Simulation summary

We ran r2SCAN+rVV10 on a ScRh3(111)/SrMg2Bi2(0001) junction (remark: this method failed a lab check: work of separation) and found that its work of separation is 1.95 J/m².

When a MoN(10-10)/CrB4(101) junction is calculated with r2SCAN+rVV10, the work of separation is 4.05 J/m², the shortest distance across is 1.56 Å and the contact potential is -0.45 eV.

We ran r2SCAN+rVV10 on an Au(100)/RuSi(100) junction (remark: this method failed a lab check: work of separation) and found that its work of separation is 2.72 J/m².

When a HfS2(0001)/MgCN2(01-12) junction is calculated with r2SCAN+rVV10, the work of separation is 0.32 J/m², the shortest distance across is 3.06 Å and the interface dipole is -0.18 eV.

We ran r2SCAN+rVV10 on a ZrS3(001)/CaMg2As2(0001) junction and found that its work of separation is 0.65 J/m², its shortest distance across is 2.60 Å and its interface dipole is 1.09 eV.

When a cubic TaN(100)/BiOBr(001) junction is calculated with r2SCAN+rVV10 (remark: this method failed a lab check: work of separation), the work of separation is 0.58 J/m².

When a CoSi(100)/BaSiO3(001) junction is calculated with r2SCAN+rVV10 (remark: this method failed a lab check: work of separation), the work of separation is 0.83 J/m².

When P-3m1 SrZn2As2(0001) on P-3m1 Ac2O3(0001) is calculated with r2SCAN+rVV10, the work of separation is 1.53 J/m², the shortest distance across is 2.05 Å and the interface dipole is 1.97 eV.

When a Cu(001) coating on rhombohedral oxyfluoride-type YOF(0001) is calculated with r2SCAN+rVV10 (remark: this method failed a lab check: a work of adhesion's change between two substrates), the work of separation is 0.49 J/m², the work of adhesion (at most twice the metal's surface energy) is 0.49 J/m² and the contact angle is 139 degrees.

We ran r2SCAN+rVV10 on an InF3(01-12)/Zn2SnO4(011) [spinel (111)] junction and found that its work of separation is 1.95 J/m², its shortest distance across is 1.97 Å and its interface dipole is 0.33 eV.

When a BaSrTi2O6(100) [perovskite (110)]/AgInS2(110) junction is calculated with r2SCAN+rVV10, the work of separation is 0.86 J/m², the shortest distance across is 2.09 Å and the interface dipole is -1.63 eV.

When a cubic CdS(110)/Sr2Nb2O7(010) junction is calculated with r2SCAN+rVV10, the work of separation is 0.84 J/m², the shortest distance across is 2.34 Å and the interface dipole is 1.09 eV.

We ran r2SCAN+rVV10 on an Ir(001) coating on In2O3(110) (bixbyite type) (remark: this method failed a lab check: a work of adhesion's change between two substrates) and found that its work of separation is 2.25 J/m², its work of adhesion (at most twice the metal's surface energy) is 2.25 J/m² and its contact angle is 112 degrees.

When a Ta4AlC3(0001)/BP(111)B junction is calculated with r2SCAN+rVV10 (remark: this method failed a lab check: work of separation), the work of separation is 4.10 J/m².

We ran r2SCAN+rVV10 on a Pt3Sn(111) coating on CuAl2-type Ni2B(101) and found that its work of separation is 3.48 J/m², its work of adhesion (at most twice the metal's surface energy) is 3.42 J/m², its contact angle is 0 degrees and its spacing is 1.83 Å.

When F-43m BAs(110) on P-3m1 BaMg2Bi2(0001) is calculated with r2SCAN+rVV10, the work of separation is 0.53 J/m², the shortest distance across is 2.27 Å and the interface dipole is 1.38 eV.